At the r²SCAN+rVV10 level, a single B adatom on the Mo(110) surface shows a distance to the nearest Mo atom (at its lowest site) of 2.08 Å, a height above the clean surface's outermost atom (at its lowest site) of 1.25 Å, a Bader charge (at its lowest site) of -0.75 e and a magnitude of its Hirshfeld spin moment (at its lowest site) of 0.00 μB.